1. Au2In (#194): LAK calculated band gap 0.00 eV